Simulation summary

Y4Hf2ZrO12 (space group P1) by DFT (PBEsol) => ΔE_mix vs. P-1 Y4Zr3O12 and P-1 Y4Hf3O12 -1.439 meV atom⁻¹